Crystal & System & Theory & Remark & Φ_n(top interface) − Φ_n(stoichiometric top interface) [eV] \\
\hline
shorted metal/Al₀.₆₇Sc₀.₃₃N/metal structure ((0001)-oriented wurtzite film, Ru(0001) electrodes) & 8 cation planes thick, ordered alloy with zigzag chains of the rarer cation, hcp Ru strained to fit the film, abrupt single-domain model, with 1 N added for each outermost cation at its top interface, polarized away from the top interface & LDA on r²SCAN+rVV10 geometries & not checked against measurements & 0.91 \\